{"formula": "monoclinic hafnium dioxide", "case": "yttrium-tin pair (Y_Hf–Sn_Hf), charge +1, spin 1, about C1 symmetry, nucleus: O with 2 Hf at 2.11 to 2.20 Å and 1 Y at 2.25 Å, with the most spin", "xc": "r²SCAN on HSE06 geometries", "remark": "in a test radical the isotropic part was over 25% off the all-electron value", "isotropic ¹⁷O hyperfine coupling a [MHz]": -36.8, "axial ¹⁷O hyperfine coupling b (A∥ = a + 2b) [MHz]": -47.8}